First-principles data

The Ca-H pair (Ca_Ga–H_i) in wurtzite GaN (charge 0, atom: Ca with 4 N at 2.22 to 2.28 Å, part of the defect) was studied in r2SCAN, where its ground-state partial charge on calcium from Bader analysis equals 1.45 e.

Vacancy-assisted Ca migration in HfN in Fm-3m, cubic (Hf-site substitutional–vacancy pair, vacancy also on the Hf site) was studied in r2SCAN, where its Bader charge of Ca in the lowest-energy configuration equals 1.32 e, its Ca magnetic moment in the lowest-energy configuration equals 0 μB, its relaxation volume in the lowest-energy state equals 0.5 Å³ and its minimum Ca-N distance in the ground state equals 2.34 Å.